Simulation summary

With TASK, we obtain for an O dangling bond backed by one Si near the amorphous SiO₂/monolayer MoS₂ interface (in the amorphous SiO₂, 0.8 Å away from interface 2) (remark: one site in one model; includes a wider rearrangement of the stack; the same calculation in HSE06 missed its lab check) an E(+1/-1) − Ev, 1L-MoS₂ of 0.48 eV. With HSE06+D3(BJ), we obtain for a near-interfacial O_i defect in the a-Al₂O₃/single-layer MoS₂ heterostructure (0.2 Å into the monolayer MoS2 from interface 1, bonded to 1 S at charge 0, bonded to 1 Al + 1 S at charge -2) (remark: one site in one model; one charge is only metastable; includes a wider rearrangement of the stack; not converged with the cell's size; this method missed its lab check) an E(-1/-2) − Ev, 1L-MoS₂ of 2.23 eV, a (-1/-2) charge transition level relative to the monolayer MoS₂ CBM, measured downward of -0.11 eV, a -1/-2 trap level above the valence band edge of amorphous Al₂O₃ of 2.77 eV and an E_CBM(a-Al₂O₃) − ε(-1/-2) of 2.67 eV.